With GGA-PBEsol, we obtain for HgLuSn (No. 216) a heat of formation of -0.31 eV per atom.
Calculations on LaLi$_{2}$ (No. 191) with GGA-PBE yield an atomic volume of 26.7 Å³ per atom.
With r²SCAN, we obtain for lithium hexafluorostannate (No. 162) (+0.5% uniaxial strain along [11-20]) (remark: without LO-TO splitting) a top zone-centre optical mode of 572 1/cm.
With r²SCAN, we obtain for caesium hexafluorosilicate (No. 225) a lowest zone-center optical phonon frequency (negative if imaginary) of 65.85 1/cm, a ⟨ε$_{∞}$⟩ of 1.967, an isotropically averaged refractive index n(λ → ∞) of 1.403 and a birefringence (n$_{e}$ − n$_{o}$) of 0.000. Experiment gives Cs2SiF6 (Fm-3m) a refractive index of 1.391 (cubic, at 589 nm).